Q: What does PBE give for HfTiSi2 (space group Pmc21)?
A: The volume is 16 Å³ per atom.

Task: estimate the SevenNet-l3i5 (machine-learned potential) result for ordered Hf0.5Zr0.5TiN2O (space group P1).
Answer: volume 12 Å³ per atom